Computed values

r²SCAN+rVV10 gives a nanosheet of NiFeTe (No. 164) (1 layer thick) a density of states within about 0.2 eV of the Fermi level of 0.557 states/eV per atom and a spin polarisation near the Fermi level of -4.17 %. r²SCAN gives the (100) surface of BaCrO4 (Pnma) (4.5 Å film) a surface energy of 0.4 J/m2.